Within HISS + one-dimensional multiphonon theory with HSE06 coupling, a substitutional Li impurity at the Ga site neighboring a substitutional Ge impurity at the Ga site in wurtzite gallium nitride (net spin 2 μB at charge +1 and 1 μB at charge 0) (remark: such values missed their lab check badly, and real capture can be far faster) is found to have a σp (direct multiphonon, 300 K, q = 0) of 2.6e-15 cm².

Within r2SCAN + one-dimensional multiphonon theory with HSE06 coupling, a substitutional Rh impurity at the Si site in 3C-silicon carbide (F-43m, No. 216) (net spin 0 μB at charge +1 and 1 μB at charge 0) (remark: other routes probably dominate; such values missed their lab check badly, and real capture can be far faster) is found to have a σp (direct multiphonon, 300 K, q = 0) of 2.5e-21 cm².

H in an interstitial position neighboring a substitutional Ga impurity at the Al site in alpha-alumina (R-3c, No. 167) (net spin 1 μB at charge 0 and 0 μB at charge -1) was studied in r2SCAN + one-dimensional multiphonon theory with HSE06 coupling (remark: one charge is never the lowest (negative U); other routes probably dominate; such values missed their lab check badly, and real capture can be far faster), where its σp (direct multiphonon, 300 K, q = -1) equals 5.6e-19 cm².

H in an interstitial position neighboring a substitutional C impurity at the O site in HZO (Pc, No. 7) (on the O site with 2 Hf + 1 Zr neighbours at a mean 2.11 Å, net spin 1 μB at charge 0 and 0 μB at charge -1, in a metastable form at charge -1) was studied in HISS + one-dimensional multiphonon theory with HSE06 coupling (remark: one charge is never the lowest (negative U); the host also self-traps holes; from an extrapolated curve; other routes probably dominate; depends on where the coupling is taken; such values missed their lab check badly, and real capture can be far faster), where its σp (direct multiphonon, 300 K, q = -1) equals 1.1e-23 cm².